First-principles data

Cu3Ge (Pm-3m) was studied in DFT-r2SCAN, where its mass per unit volume equals 8.82 g/cm³, its decomposition energy (negative if stable) equals 34 meV atom⁻¹, its E_coh per atom equals 3.86 eV/atom and its electronic density of states at the Fermi level N(EF) equals 0.30 per eV per atom.
Within DFT-r2SCAN, Sc2MgC (P4/nmm, #129) is found to have a mass per unit volume of 2.85 g/cm³, a decomposition energy (negative if stable) of 101 meV atom⁻¹, an E_coh per atom of 4.70 eV/atom and an electronic density of states at the Fermi level N(EF) of 0.43 per eV per atom.
Within DFT-r2SCAN, N-melilite (Y2Si3O3N4) is found to have a mass per unit volume of 4.30 g/cm³, a decomposition energy (negative if stable) of 26 meV atom⁻¹ and an E_coh per atom of 6.50 eV/atom.
Within DFT-r2SCAN, Hf4Ti3In2PbB6N2 (P3m1, #156) is found to have a mass per unit volume of 9.65 g/cm³, a decomposition energy (negative if stable) of 49 meV atom⁻¹, an E_coh per atom of 6.23 eV/atom and an electronic density of states at the Fermi level N(EF) of 0.29 per eV per atom.
Ni18ZnGa11Al6 (Pm, #6) was studied in DFT-r2SCAN, where its mass per unit volume equals 7.99 g/cm³, its decomposition energy (negative if stable) equals 22 meV atom⁻¹, its E_coh per atom equals 4.30 eV/atom and its electronic density of states at the Fermi level N(EF) equals 0.41 per eV per atom.
GaTaMo2Te3 (P21/m, #11) was studied in r²SCAN+rVV10, where its mass per unit volume equals 7.88 g/cm³, its decomposition energy (negative if stable) equals 142 meV atom⁻¹ and its E_coh per atom equals 4.62 eV/atom.
Li2In (P6/mmm) was studied in DFT-r2SCAN, where its mass per unit volume equals 3.87 g/cm³, its decomposition energy (negative if stable) equals 25 meV atom⁻¹, its E_coh per atom equals 2.18 eV/atom and its electronic density of states at the Fermi level N(EF) equals 0.27 per eV per atom.
Within r²SCAN+U, K2MgNiSi2O7 (P312) is found to have a mass per unit volume of 3.74 g/cm³ and a decomposition energy (negative if stable) of 21 meV atom⁻¹.
Within DFT-r2SCAN, Sr2Nb2SiO7 (Pca21, #29) is found to have a mass per unit volume of 5.15 g/cm³, a decomposition energy (negative if stable) of 22 meV atom⁻¹ and an E_coh per atom of 6.44 eV/atom.
Within DFT-r2SCAN, KNa2LaPd6B2 (R3m, #160) is found to have a mass per unit volume of 6.58 g/cm³, a decomposition energy (negative if stable) of 42 meV atom⁻¹, an E_coh per atom of 4.07 eV/atom and an electronic density of states at the Fermi level N(EF) of 0.25 per eV per atom.
Nb3Fe3Al2 (R-3m, #166) was studied in DFT-r2SCAN, where its mass per unit volume equals 7.10 g/cm³, its decomposition energy (negative if stable) equals 48 meV atom⁻¹, its E_coh per atom equals 5.27 eV/atom and its electronic density of states at the Fermi level N(EF) equals 0.71 per eV per atom.
Within DFT-r2SCAN, Li18ScHf3Zr5N17 (P1) is found to have a mass per unit volume of 5.13 g/cm³, a decomposition energy (negative if stable) of 32 meV atom⁻¹ and an E_coh per atom of 4.94 eV/atom.
CsHf6GaSi9Te2 (P-4m2, #115) was studied in r²SCAN+rVV10, where its mass per unit volume equals 8.11 g/cm³, its E_coh per atom equals 5.55 eV/atom and its electronic density of states at the Fermi level N(EF) equals 0.20 per eV per atom.
Within DFT-r2SCAN, Ag2CdSiS4 (P21/c, #14) is found to have a mass per unit volume of 4.54 g/cm³, a decomposition energy (negative if stable) of 25 meV atom⁻¹ and an E_coh per atom of 3.47 eV/atom.
Within r²SCAN+rVV10, Zr3Tl2B4 (P-6m2, #187) is found to have a mass per unit volume of 9.04 g/cm³, an E_coh per atom of 6.04 eV/atom and an electronic density of states at the Fermi level N(EF) of 0.356 per eV per atom.
NaScHf2S6 (C2/m) was studied in DFT-r2SCAN, where its mass per unit volume equals 4.28 g/cm³, its decomposition energy (negative if stable) equals -7 meV atom⁻¹ and its E_coh per atom equals 5.46 eV/atom.
Ti2O3 (Fddd, #70) was studied in r²SCAN+U, where its mass per unit volume equals 4.32 g/cm³ and its decomposition energy (negative if stable) equals 79 meV atom⁻¹. Experiment gives Ti2O3 (hexagonal, R-3c) a density of 4.6 g/cm³ (theoretical density).
ZrIr2SnSb2 (P-4m2) was studied in r²SCAN+rVV10, where its mass per unit volume equals 10.89 g/cm³, its decomposition energy (negative if stable) equals 85 meV atom⁻¹, its E_coh per atom equals 5.68 eV/atom and its electronic density of states at the Fermi level N(EF) equals 0.24 per eV per atom.
LaPt4In (F-43m, #216) was studied in DFT-r2SCAN, where its mass per unit volume equals 15.06 g/cm³, its decomposition energy (negative if stable) equals -6 meV atom⁻¹, its E_coh per atom equals 5.74 eV/atom and its electronic density of states at the Fermi level N(EF) equals 0.47 per eV per atom.
monazite-type NdAsO4 was studied in DFT-r2SCAN, where its mass per unit volume equals 5.89 g/cm³ and its decomposition energy (negative if stable) equals 9 meV atom⁻¹.
Within DFT-r2SCAN, Ti4WC5 (I4/m, #87) is found to have a mass per unit volume of 7.15 g/cm³, a decomposition energy (negative if stable) of 4 meV atom⁻¹, an E_coh per atom of 7.32 eV/atom and an electronic density of states at the Fermi level N(EF) of 0.26 per eV per atom.
LaVO4 (I41/a, #88) was studied in DFT-r2SCAN, where its mass per unit volume equals 5.22 g/cm³, its decomposition energy (negative if stable) equals 18 meV atom⁻¹ and its E_coh per atom equals 6.60 eV/atom.
Within DFT-r2SCAN, MgTiN2 (Pnma, #62) is found to have a mass per unit volume of 3.64 g/cm³, a decomposition energy (negative if stable) of 36 meV atom⁻¹ and an E_coh per atom of 5.52 eV/atom.
Ti2TaAu2B4 (P-3m1, #164) was studied in DFT-r2SCAN, where its mass per unit volume equals 11.20 g/cm³, its decomposition energy (negative if stable) equals 99 meV atom⁻¹, its E_coh per atom equals 6.18 eV/atom and its electronic density of states at the Fermi level N(EF) equals 0.44 per eV per atom.
Tl2WO4 (P-3m1, #164) was studied in r²SCAN+rVV10, where its mass per unit volume equals 8.11 g/cm³, its decomposition energy (negative if stable) equals 12 meV atom⁻¹ and its E_coh per atom equals 5.25 eV/atom. In experiments on Tl2WO4 (hexagonal), the density is 7.854 g/cm³.
Rb4Hf2B7N7F12 (P3) was studied in DFT-r2SCAN, where its mass per unit volume equals 3.69 g/cm³, its decomposition energy (negative if stable) equals 33 meV atom⁻¹ and its E_coh per atom equals 5.87 eV/atom.
Within r²SCAN+rVV10, CuInAs2O4BrF (P-1, #2) is found to have a mass per unit volume of 4.92 g/cm³, a decomposition energy (negative if stable) of 25 meV atom⁻¹ and an E_coh per atom of 4.07 eV/atom.
Within DFT-r2SCAN, Ta7Nb2Au4C6 (P2/m, #10) is found to have a mass per unit volume of 14.55 g/cm³, a decomposition energy (negative if stable) of 21 meV atom⁻¹, an E_coh per atom of 7.23 eV/atom and an electronic density of states at the Fermi level N(EF) of 0.32 per eV per atom.
Within DFT-r2SCAN, CrRu3 (P63/mmc) is found to have a mass per unit volume of 11.00 g/cm³, a decomposition energy (negative if stable) of 41 meV atom⁻¹, an E_coh per atom of 5.55 eV/atom and an electronic density of states at the Fermi level N(EF) of 0.76 per eV per atom.
Mg8MoSn7Sb16 (P-4, #81) was studied in r²SCAN+rVV10, where its mass per unit volume equals 4.69 g/cm³, its decomposition energy (negative if stable) equals 96 meV atom⁻¹ and its E_coh per atom equals 2.92 eV/atom.
Within DFT-r2SCAN, Fr2Si4O9 (P63/m, #176) is found to have a mass per unit volume of 5.70 g/cm³ and a decomposition energy (negative if stable) of 43 meV atom⁻¹.
Within r²SCAN+rVV10, Mg3W4Se4S4Cl6 (P1, #1) is found to have a mass per unit volume of 5.36 g/cm³, a decomposition energy (negative if stable) of 17 meV atom⁻¹ and an E_coh per atom of 4.69 eV/atom.